r²SCAN run on amorphous InGaZnO4 (cooled at 3 K/ps), O atom (bonded to 2 In, 1 Ga and 1 Zn; to 2 In and 1 Ga without the defect; 2.05 Å from the defect) at an O vacancy (charge 0; the missing O was bonded to 2 In and 1 Zn; nearest metals In at 1.8 Å, In at 1.9 Å, Zn at 2.0 Å, Ga at 3.0 Å and Zn at 3.4 Å) (remark: such values missed their lab check; a learned potential made the glass) finished: C_Q (e²qQ/h) of ¹⁷O = 2.82 MHz, quadrupolar asymmetry = 0.71